Calculated properties

SevenNet-0 (machine-learned potential) predicts that Nb substituting for Al (site 2 of 3) in hexagonal Al5Mo (P6_322) (1 in 40) has a substitution energy of -0.8 eV.

HSE06 predicts that In2Al4N3P3 (P1) has a D(E) averaged from about 0.4 eV below to about 0.4 eV above E_F of 0.063 states/eV per atom.

HSE06 gives a sheet of Sn2S3 (P21/m) (2 layers) a CBM depth below vacuum of 4.5 eV. Experimentally, Sn2S3 (Pnma) has an electron affinity of 3.56 eV (single crystal, 300 K, XPS and IPES).

PBEsol predicts that orthorhombic Co4Mg2As3P (Amm2) has a crystallographic density D_x of 6.313 g/cm³, a mean nearest-neighbour distance of 2.367 Å, a unit-cell edge length a of 5.529 Å, a lattice parameter b of 5.482 Å, a c-axis length of 9.373 Å and an average distance from P to its 5 nearest neighbors of 2.210 Å.

r2SCAN predicts that a (110)-oriented chalcopyrite BeGeN2 surface (8.9 Å film) has an ionization potential (IP) of 6.2 eV.

LDA predicts that a neutral C-site vacancy (site 1 of 3) in triclinic Cr2Ti6C3N5 (P1) (32-atom cell) has a D(E) averaged from about 0.4 eV below to about 0.4 eV above E_F of 0.438 states/eV per atom, a near-E_F spin polarization of 4.25 %, a total magnetization of the cell of 7.016 Bohr magnetons and a maximum atom-resolved spin moment of 2.040 Bohr magnetons.

PBEsol predicts that a (10-10)-oriented hexagonal Mn3Zr3Ge2Si surface (P-62m) (17.0 Å film) has a calculated electronic band gap of 0.0 eV.

ωB97X gives N on a lattice site in simple hexagonal graphite (C) (1 in 36) (remark: doubtful) a calculated largest gap near E_F of 0.439 eV, a calculated gap between the highest occupied and lowest unoccupied levels of 0.000 eV, a total magnetization of the cell of 0.000 Bohr magnetons and a maximum atom-resolved spin moment of 0.000 Bohr magnetons. As measured, undoped C (phase not stated) has a band gap of 5.5 eV (293 K, insulating carbon).

PBEsol predicts that Ti substituting for Bi in YCd2BiO6 (R3) (1 in 4) has a substitution energy of -4.7 eV.

PBEsol gives a (010)-oriented monoclinic Ti2Se3 surface (P2_1/m) (7.0 Å film) a D(E) averaged from about 0.2 eV below to about 0.2 eV above E_F of 0.588 states/eV per atom.

r2SCAN predicts that a neutral Ti-on-Nb antisite (site 1 of 3) in monoclinic Nb3Ti4 (P2_1/m) (28-atom cell) has a mean outward NN displacement Δr around the defect of -0.007 Å and a max. displacement of host atoms of 0.076 Å.

rev-vdW-DF2 predicts that a (100)-oriented tetragonal Pd2PtHf surface (I4/mmm) (7.9 Å film) has a calculated electronic band gap of 0.0 eV.